We ran PET-OMat-S (machine-learned potential) on the (101) surface of Rh4Pt [I4/m] (9.7 Å film) and found that its γ_surf is 2.28 J m-2.

When the (100) face of BaZn2AlSn [I4mm, tetragonal] (9.2-Å-thick slab) is calculated with rMS-RPBEl (remark: doubtful: it includes the strain energy of another functional's geometry), the γ_surf is 0.68 J m-2.

We ran optB88-vdW on the (010) face of AgZnInSe3 [Cm, monoclinic] (4.1-Å-thick slab) (remark: doubtful: it includes the strain energy of another functional's geometry) and found that its γ_surf is 0.38 J m-2.

When the (110) surface of SrCd2 [Imma] (8.5 Å film) is calculated with HSE, the γ_surf is 0.68 J m-2.

When the (110) face of VNiGe [P2_1/m, monoclinic] (11.3-Å-thick slab) is calculated with HSE (remark: doubtful: it includes the strain energy of another functional's geometry), the γ_surf is 2.26 J m-2.

We ran GGA-PBEsol on the (11-20) face of CaAg2Se2 [P-3m1, trigonal] (6.4-Å-thick slab) and found that its γ_surf is 0.58 J m-2.

When the (11-20) surface of YAgOSe [R-3m] (9.9 Å film) is calculated with HISS (remark: doubtful: it includes the strain energy of another functional's geometry), the γ_surf is 0.54 J m-2.

We ran r²SCAN on the (100) face of BaCaPt [P4/nmm, tetragonal] (9.4-Å-thick slab) and found that its γ_surf is 0.42 J m-2.

We ran PET-OMAD-S (machine-learned potential) on the (10-10) face of Sc2HfZn6 [P6/mmm, hexagonal] (19.3-Å-thick slab) and found that its γ_surf is 1.56 J m-2.

When the (101) face of La2Zr2O5Te2 [I4/mmm, tetragonal] (12.2-Å-thick slab) is calculated with HSE, the γ_surf is 0.72 J m-2.

When the (11-20) face of YbAgBi [P6_3mc, hexagonal] (9.6-Å-thick slab) is calculated with HSE (remark: doubtful: it includes the strain energy of another functional's geometry), the γ_surf is 0.67 J m-2.

We ran BEEF-vdW on the (100) face of Zr2PtGe2 [P4/mbm, tetragonal] (6.5-Å-thick slab) (remark: doubtful: it includes the strain energy of another functional's geometry) and found that its γ_surf is 1.54 J m-2.

When the (101) surface of Zr4VN4 [I4/m] (7.6 Å film) is calculated with rev-vdW-DF2 (remark: doubtful: it includes the strain energy of another functional's geometry), the γ_surf is 2.51 J m-2.

We ran EAM (force field) on the (110) face of MgZrPd2 [Fm-3m, cubic] (6.9-Å-thick slab) and found that its γ_surf is 1.35 J m-2.

We ran HISS on the (110) face of In5Sn6 [C2/m, monoclinic] (5.4-Å-thick slab) (remark: doubtful: it includes the strain energy of another functional's geometry) and found that its γ_surf is 0.34 J m-2.

We ran WC on the (010) surface of OsBiSe [P21/c] (6.4 Å film) (remark: doubtful: it includes the strain energy of another functional's geometry) and found that its γ_surf is 1.04 J m-2.

We ran r²SCAN on the (11-20) surface of Si3C [P-6m2] (6.8 Å film) and found that its γ_surf is 0.48 J m-2.

When the (100) face of CaZn2GaSi [I-4m2, tetragonal] (6.0-Å-thick slab) is calculated with HSEsol (remark: doubtful: it includes the strain energy of another functional's geometry), the γ_surf is 0.99 J m-2.

We ran r²SCAN on the (0001) face of C40 chromium disilicide [P6_222, hexagonal] (12.6-Å-thick slab) and found that its γ_surf is 1.99 J m-2.

We ran HSEsol on the (110) face of MnFe2CoNi2 [P4mm, tetragonal] (5.2-Å-thick slab) (remark: doubtful: it includes the strain energy of another functional's geometry) and found that its γ_surf is 1.61 J m-2.

When the (10-10) face of AuNiBi2 [P-3m1, trigonal] (3.8-Å-thick slab) is calculated with SevenNet-l3i5 (machine-learned potential), the γ_surf is 0.29 J m-2.

When the (11-20) face of NbCrGaC [P6_3mc, hexagonal] (6.0-Å-thick slab) is calculated with r²SCAN, the γ_surf is 2.45 J m-2.

We ran r²SCAN on the (100) face of HfRh2Al5 [I4/mmm, tetragonal] (10.1-Å-thick slab) and found that its γ_surf is 2.01 J m-2.

We ran r²SCAN on the (110) face of ScTiIrNi [F-43m, cubic] (8.8-Å-thick slab) and found that its γ_surf is 1.54 J m-2.

When the (001) face of CrCo2 [Cmcm, orthorhombic] (7.8-Å-thick slab) is calculated with r²SCAN (remark: doubtful), the γ_surf is 2.35 J m-2.

We ran GGA-PBEsol on the (010) face of Ag2Pd3Sn [C2/m, monoclinic] (6.2-Å-thick slab) and found that its γ_surf is 1.34 J m-2.

When the (001) face of manganese hexafluorotitanate (MnTiF6) [Fm-3m, cubic] (11.9-Å-thick slab) is calculated with MACE-MPA-0 (machine-learned potential), the γ_surf is 0.33 J m-2.

When the (100) surface of HfPd2Cu [Pmmn] (6.8 Å film) is calculated with r2SCAN+SOC (remark: doubtful: it includes the strain energy of another functional's geometry), the γ_surf is 1.69 J m-2.

When the (010) face of Pt5PdGe2Si [Amm2, orthorhombic] (5.7-Å-thick slab) is calculated with HSE (remark: doubtful: it includes the strain energy of another functional's geometry), the γ_surf is 1.52 J m-2.

We ran r2SCAN+SOC on the (110) face of CaZrIr2 [P4/mmm, tetragonal] (4.5-Å-thick slab) and found that its γ_surf is 1.45 J m-2.

When the (110) face of WRh [P4/mmm, tetragonal] (9.7-Å-thick slab) is calculated with WC (remark: doubtful: it includes the strain energy of another functional's geometry), the γ_surf is 3.54 J m-2.

We ran r²SCAN on the (11-20) face of InAl3Sb4 [R3m, rhombohedral] (4.4-Å-thick slab) and found that its γ_surf is 0.48 J m-2.